First-principles data

## Rh(CH2CHCHCH2) adsorbed on Rh(211)
rev-vdW-DF2 results
shortest rhodium-rhodium bond from adsorbate to surface: 2.56 Å
smallest bond length between C of the adsorbate and Rh of the surface: 2.09 Å
r_max(Rh–C), adsorbate-internal bonds: 2.20 Å
maximum C–C bond distance in the adsorbate: 1.46 Å